{"formula": "hexagonal Ti5CuGa3", "sg": "P63/mcm, hexagonal", "xc": "r2SCAN", "intermediate-to-maximum principal plasma frequency ratio": 0.49, "planar-surface αs [%]": 46, "T_vis (daylight, 200 nm thick film) [%]": 0.00, "plasmonic FOM (−Re ε/Im ε) at 555 nm": 0.00, "reflectivity R(λ = 555 nm) [%]": 45, "555 nm reflectivity contrast between light polarizations [points]": 4}
{"formula": "HgZn2Se3", "sg": "Imm2", "case": "temperature: 300", "xc": "r2SCAN+rVV10", "lattice thermal conductivity along the most conductive direction at 300 K (BTE, r2SCAN) [W m⁻¹ K⁻¹]": 2.71, "average lattice thermal conductivity κL at 300 K without isotope scattering (Boltzmann transport equation, r2SCAN) [W m⁻¹ K⁻¹]": 2.16, "fractional four-phonon contribution to the inverse lifetime of heat-carrying phonons at 300 K from Boltzmann transport theory at the r2SCAN level [%]": 29.9, "Λ50 at 300 K (phonon BTE, r2SCAN) [nm]": 25.7, "r2SCAN-BTE κl ∥ a at 300 K [W m⁻¹ K⁻¹]": 2.71, "c-axis κ_lat at 300 K from first-principles Boltzmann transport (r²SCAN) [W m⁻¹ K⁻¹]": 2.03}
{"formula": "SrSb", "sg": "P-62m", "xc": "r2SCAN", "calculated band-gap energy [eV]": 0.07}
{"formula": "Hf5O2N5", "sg": "C2/m", "xc": "r2SCAN", "net spin moment [μB/atom]": 0.00}
{"formula": "thortveitite (Sc2Si2O7)", "sg": "C2/m", "xc": "PBE0", "ΔHf [eV per atom]": -3.34}
{"formula": "LiPaPd6", "sg": "P4/mmm", "xc": "r2SCAN, from the Fermi surface", "⟨ωp⟩ [eV]": 3.65}
{"formula": "orthorhombic La2YIr", "sg": "Pnma, orthorhombic", "xc": "r2SCAN", "ΔHf [eV per atom]": -0.54}
{"formula": "hexagonal BaAuSi", "sg": "P-6m2, hexagonal", "case": "(11-20) surface", "xc": "r2SCAN", "E_surf [J/m^2]": 0.78}